Task: estimate the r2SCAN result for Cd₃Sc (P6₃/mmc, no. 194).
Answer: density 7.52 g/cm³, energy above competing phases -26 meV/atom, cohesive energy 2.05 eV/atom and states at Fermi level 0.55 per eV per atom

Task: estimate the r2SCAN+U result for FFeO₃Sb (Amm2, no. 38).
Answer: density 5.69 g/cm³